We ran HISS on an As vacancy–O complex in the interface region of Al2O3 on the Ga-terminated (001) surface of GaAs (1.7 Å into the GaAs from interface 1, the upper cation-terminated (001) face of GaAs against Al2O3) (remark: one site in one model; the same calculation in HSE06 missed its lab check) and found that its Et − Ev (+1/-1), GaAs is 1.31 eV.